DFT results

[PBE0] monoclinic hafnium(IV) oxide (P2_1/c, No. 14), N–Si defect pair (NO–SiHf) (remark: N_O–Si_Hf(+4) has rearranged away from the named sites): Eb for (N_O–Si_Hf) (q = +4) from N_O (q = +4) + Si_Hf (q = 0) (positive if bound) = 2.54 eV
[DFT (r2SCAN)] α-quartz silicon(IV) oxide, Hf–K defect pair (Hf_Si–K_i) (remark: the host may rearrange around Hf_Si–K_i(-1); the host may rearrange around K_i(-1)): Eb for (Hf_Si–K_i) (q = -1) from Hf_Si (q = 0) + K_i (q = -1) (positive if bound) = 0.73 eV